Calculated properties

zinc-blende InP, Rh_In, global-minimum configuration found for each charge state
functional: DD-r2SCAN
remark: the spin is unsure
(−/0) CTL above the VBM: 0.83 eV
shift per unit pressure of the (0/-1) defect level measured from the valence band edge, ET − EV: 13 meV/GPa
pressure coefficient of the depth of the (0/-1) charge transition level below the conduction band edge: 74 meV/GPa
lab value: InP (F-43m): defect level above the valence band = 0.73 eV (for Rh, single acceptor, substitutional on cation site, hole trap, approximate, deep level transient spectroscopy)

Te-doped GaSb (F-43m, 5.5×10²⁰ cm⁻³, 3.12% of Sb sites substituted), ordered neutral dopants, r2SCAN+rVV10 lattice parameters of the pristine host, spin-orbit coupling neglected
functional: LAK on r2SCAN geometries
remark: not checked against measurements; the sampled k-points may miss some valleys
height of the Fermi level above the conduction band bottom in the undoped crystal with the same free-electron density and a uniform neutralising background: 0.462 eV

gaseous WCl5(NHtBu)⁺, doublet, cation of: (tert-butylamido)pentachlorotungsten
functional: ωB97X-D3(BJ)
remark: the ion is at best metastable
maximum Hirshfeld atomic spin population for Cl: 0.03
Hirshfeld Nα − Nβ on the tert-butylamido ligand: 0.91

gaseous SeCl(SMe), name: chloro(methanethiolato)selenium
functional: G0W0@ωB97X-D3(BJ)//ωB97X-D3(BJ)
remark: not checked against measurements
BE of occupied level 10 (levels counted from the highest, degeneracies grouped): 22.5 eV
BE of occupied level 11 (levels counted from the highest, degeneracies grouped): 24.8 eV
BE of occupied level 12 (levels counted from the highest, degeneracies grouped): 26.0 eV

zircon-type HfSiO4, F_O–Al_Si center, charge +1, spin 1/2, about C1 symmetry, nucleus: Hf with 8 O at 2.05 to 2.29 Å, 2.2 Å from the atom with the most spin
functional: PBEsol on HSE06 geometries
atomic spin population (Voronoi partitioning): -0.007 electrons

amorphous 5:1:3 indium-gallium-zinc oxide, O atom (bonded to 2 In and 2 Zn; 2.80 Å from the defect) at an O vacancy (charge +2; the missing O was bonded to 2 In and 2 Zn; nearest metals In at 2.1 Å, Zn at 2.4 Å, In at 2.6 Å, Zn at 2.8 Å and Zn at 2.8 Å)
functional: r2SCAN
remark: such values missed their lab check; a learned potential made the glass; includes a lasting rearrangement of the glass
¹⁷O quadrupolar coupling constant C_Q: 2.19 MHz
electric field gradient asymmetry parameter: 0.79

a-InZnO (In:Zn = 1:1), O atom (neighbours Zn at 1.93 Å (which has 4 O), Zn at 2.04 Å (4 O), In at 2.21 Å (5 O), In at 2.47 Å (6 O); 2.46 Å from the defect) at an O vacancy (charge 0; the missing O was bonded to 2 In and 2 Zn; nearest metals Zn at 1.7 Å, In at 1.8 Å, In at 2.1 Å, Zn at 2.3 Å and Zn at 3.0 Å)
functional: r2SCAN with a full core hole
remark: such values missed their lab check; a learned potential made the glass
O K-edge NEXAFS onset shift referenced to the same atom without the defect: -0.14 eV
centre-of-gravity shift of the O K-edge absorption spectrum with respect to the same atom in the defect-free cell: -0.16 eV

loss of one H from BH2OC(CH3)(CHC(CH3)(O))* to form BHOC(CH3)(CHC(CH3)(O))* and H* on rhodium (100)
functional: harmonic transition-state theory on RPBE//rev-vdW-DF2
log10 of the reactive uptake coefficient per gas-surface collision at T = 300 °C: -6.1

reaction NH* + O* → OH* + N* on Si-terminated CoSi2(111) precovered with 9.9 N per nm², slab area 1.12 × 10⁻¹⁴ cm² per cell
functional: rev-vdW-DF2
remark: not checked against measurements; the surface itself rearranges; the layer rearranges into a higher form than its reference, and a lower one may exist; an adsorbed state may be short-lived; may include a further rebuilding of the surface
ΔE_rxn (species adsorbed separately): -0.36 eV

ordered Ga0.75Al0.25P (P-43m, no. 215), Be_Ga, chemically ordered alloy
functional: DD-RSH-CAM
remark: this method missed its lab check
maximum stable charge state: 0.00 e
lowest stable net charge: -1 e

AlAs (F-43m, no. 216), under (110)[1-10] shear, all other stress components relaxed
functional: RPBE
true shear stress at a shear strain of 42%: 6.59 GPa
true shear stress at a shear strain of 45.5%: 6.52 GPa
true shear stress at a shear strain of 49%: 6.36 GPa

amorphous 2:3:1 indium-gallium-zinc oxide, Ga atom (bonded to 5 O; 3.97 Å from the defect) at an O vacancy holding one H (charge -1; as H on metal; the missing O was bonded to 3 In; nearest metals In at 1.8 Å, In at 2.3 Å, In at 2.5 Å, Zn at 2.9 Å and Ga at 3.0 Å)
functional: r2SCAN
remark: such values missed their lab check; a learned potential made the glass; metals trap two of the electrons, and in HSE06 such forms are almost never as stable as charge +1
C_Q(⁷¹Ga): -8.9 MHz
electric field gradient asymmetry parameter: 0.25